Co at the coincidence interface of Cu(111) with two sheets of graphene, most stable site, one solute atom per 0.66 nm², matched at 12:13 surface cells, rotated by 16.1°, graphene strained by -1.5% and -1.5% by r2SCAN+rVV10 (remark: an idealized interface, with no sites tried inside the graphene) => solute-to-nearest-Cu distance for the Co solute 2.49 angstrom, atoms-in-molecules (AIM) charge of the Co solute atom 0.21 e, Hirshfeld magnetic moment on the Co solute atom 1.83 μB, Voronoi polyhedral volume of the Co solute atom 11.3 Å3